Simulation summary

formula, space group, functional, remark, ΔH_f [eV/atom], measured
Zr6AgIn, "Pm-3, #200", r²SCAN+D3(BJ)-ATM, -, -0.17, -
Mn2B, "I4/mcm, #140", LDA, doubtful: it includes the strain energy of another functional's geometry, -0.48, "formation enthalpy = -91.6 kJ/mol (tetragonal, 298 K)"
Ca2AuCu, "Amm2, #38", LDA, -, -0.49, -
LiYSe2, R-3m, GGA-PBEsol, -, -1.73, -
Pt4AuCuSn2, "Amm2, #38", SOGGA, -, -0.29, -
Nb2Mo4RhPt, "Pmmm, #47", HSE06, doubtful: it includes the strain energy of another functional's geometry, -0.13, -
ScSi2, "Cmcm, #63", r²SCAN, -, -0.52, -
TaFeIr2, "I-4m2, #119", HSE06, not the ground state, -0.50, -
BaSrAu2Ga2Sn4, "Amm2, #38", GGA-PBEsol, -, -0.57, -
RuRh2In, "Fm-3m, #225", r²SCAN, -, -0.02, -
Ga3AlBAs5, "Imm2, #44", PET-MAD-S 1.6 (machine-learned potential), -, -0.29, -
SrHg2Si2, I4/mmm, LAK, doubtful: it includes the strain energy of another functional's geometry, 0.34, -
NiCu4Al5, "P4/mmm, #123", HSE06, doubtful: it includes the strain energy of another functional's geometry, -0.29, -
DyCuP2, "I-4m2, #119", PET-OMat-S (machine-learned potential), -, -0.81, -
BaCuGe2, R-3m, r²SCAN, -, -0.37, -
LaCoGa5, "P4/mmm, #123", GAM, -, -0.43, -
PtNO2F6, Cmmm, r²SCAN+rVV10, -, -1.11, -
Ga4Al2BP7, "R3m, #160", PET-OMAD-S (machine-learned potential), -, -0.34, -
HgIn4P4Se, "R3m, #160", r²SCAN+SOC, doubtful: it includes the strain energy of another functional's geometry, -0.36, -
TiSi3C4, "P3m1, #156", GGA-PBEsol, -, -0.17, -
Ca2SnTe3, "Immm, #71", GGA-PBEsol, -, -1.17, -
NaLiV2S4, "P-3m1, #164", HSE06, -, -1.24, -
BaCaLa2Cu, "P4/mmm, #123", PET-OMAD-S (machine-learned potential), -, 0.12, -
TaW4Mo, Cmm2, r²SCAN, -, -0.05, -
SrZnIn2Sn, "I4mm, #107", r²SCAN, -, -0.40, -
Co2NiSi6, "P-3m1, #164", AM05, -, -0.58, -
CaCuCN, "P4/nmm, #129", r²SCAN, -, -0.38, -
BaMg2P2O8, P-3, GGA-PBEsol, -, -2.77, -
Pt6Ag2B, "Fm-3m, #225", optB86b-vdW, -, -0.09, -
Sr2Ir3Ag, "R-3m, #166", r²SCAN, -, -0.22, -
Na2FeBr4, "Cmmm, #65", SevenNet-0 (machine-learned potential), -, -1.17, -
Sc2SnO5, "Cmc21, #36", HSE06, -, -2.83, -